{"compound": "alpha-quartz silica", "system": "pair made of a Si-site vacancy and a Hf atom occupying a Si lattice site, most favourable atomic arrangement for each defect charge", "method": "DFT (r2SCAN)", "remark": "depends on the cell's size; not checked against measurements", "relaxation volume of the defect with charge 0 [Å³]": 3.4, "formation energy sensitivity to equibiaxial tensile strain in the (001) plane for the defect with charge 0, ∂E_form/∂ε [meV/%]": -62, "strain sensitivity of the defect formation energy under [100] uniaxial tensile stress, signed minimum over orientations (q = 0) [meV/%]": -52, "dE_f/dε for uniaxial stress ∥ [100] (ε > 0 in tension, q = 0, max. over orientations) [meV/%]": -7}
{"compound": "OH/RhAl(110) adsorption system (Al/Rh-terminated, 6.9 Al(CH3)/nm² preadsorbed)", "system": "cell cross-section 1.01 nm^2", "method": "RPBE//rev-vdW-DF2", "remark": "the same calculation in rev-vdW-DF2 missed its lab check on clean surfaces; the surface itself rearranges; the layer rearranges into a higher form than its reference, and a lower one may exist; an adsorbed state may be short-lived", "formation energy relative to H2O(g) and H2(g) [eV]": 0.42, "ΔΔE_ads vs. clean surface (positive = weaker binding) [eV]": 0.60}
{"compound": "amorphous In-Ga-O with In:Ga = 1:5", "system": "O atom (bonded to 2 In and 1 Ga; to 1 In and 2 Ga without the defect; 2.96 Å from the defect) at an O vacancy holding one H (charge +1; as H on metal; the missing O was bonded to 3 Ga; nearest metals Ga at 1.5 Å, Ga at 1.9 Å, Ga at 3.4 Å, Ga at 3.6 Å and Ga at 3.6 Å)", "method": "LAK on r2SCAN geometries", "remark": "such values missed their lab check; a learned potential made the glass; includes a lasting rearrangement of the glass; the sign means little, as η is near 1", "NQCC C_Q for ¹⁷O [MHz]": -3.53}
{"compound": "monoclinic HfO2(-111) bearing 2.3 terminal OH and 2.3 bridging OH per nm² (hydroxylated)", "system": "reaction O-H* + O-WF5* → (O)2WF4* + HF (later ligand exchange; following O-H* + WF6 → O-WF5* + HF; the grafted W is bonded to two O of the surface), slab area 1.31 nm² per cell", "method": "r2SCAN+rVV10", "remark": "this method missed its lab check on barriers", "E_a [eV]": 1.40, "backward activation energy from the adsorbed product complex [eV]": 0.02, "effective activation barrier E_eff (maximum height of any state above any preceding state, desorption included) [eV]": 2.09}